Simulation summary

lanthanum gadolinium oxide (LaGdO3) (P3m1), (0001) biaxial strain, ε = +1%; PBE; unit-cell parameter a: 3.884 angstrom; c: 6.001 angstrom; density: 7.288 g/cm3; average nearest-neighbor distance ⟨dNN⟩: 2.365 angstrom; shortest center-to-vertex distance in the La coordination polyhedron: 2.372 angstrom; maximum distance from La to its first-shell neighbors: 2.640 angstrom
Ti3MoCo2 (Fmm2), +3% uniaxial strain along [100]; PBE; D(E) averaged from about 0.2 eV below to about 0.2 eV above EF: 1.276 states/eV per atom; E_strained − E_unstrained: 7.393 meV atom⁻¹; axial stress under uniaxial loading (tensile positive): 5.869 GPa
AlB6N4Sb3 (Cm); PET-MAD-S 1.6 (machine-learned potential); softest optical mode frequency at q = 0 (negative if unstable): -77.75 cm-1
full-Heusler Co2FeAl; EAM (force field); Voigt–Reuss–Hill shear modulus: 65.32 GPa; Young's modulus (Voigt–Reuss–Hill average): 174.1 GPa; elastic stiffness c11: 220.1 GPa; elastic stiffness c12: 150.0 GPa; elastic stiffness c44: 98.98 GPa; Hill-averaged Poisson ratio: 0.333
europium rhodium arsenide (EuRh2As2) (I4/mmm), lattice fixed to that of EuFe2As2; PBE; maximum local spin moment: 6.460 Bohr magnetons
Ag2FBr (P4/mmm); PBEsol; density: 6.889 g/cm3; average nearest-neighbor distance ⟨dNN⟩: 2.575 angstrom; unit-cell parameter a: 3.838 angstrom; c: 5.150 angstrom; average nearest-neighbor distance at the 6-coordinate Ag site: 2.667 angstrom
Co-Ag-Cu compound CoAgCu3 (I4mm), (001) biaxial strain, ε = +1.6%; PBEsol; εzz (z normal to the (001) plane): -2.553 %
cinnabar-type CdTe (P3_221), lattice fixed to that of HgTe; PBE (remark: doubtful); elastic stiffness c44: 15.68 GPa; Hill-averaged Poisson ratio: 0.299; longitudinal wave speed cL in a polycrystal: 2.961 km s⁻¹; S-wave velocity of the polycrystalline material: 1.587 km s⁻¹; elastic Debye temperature θD: 163.2 K [lab value: unstrained CdTe (F-43m): Debye temperature 160 K (calorimetric, limit T to 0 K); unstrained CdTe (zincblende, F-43m): Poisson's ratio 0.41, longitudinal speed of sound 3.4 km/s (300 K), transverse speed of sound 1.7 km/s (300 K)]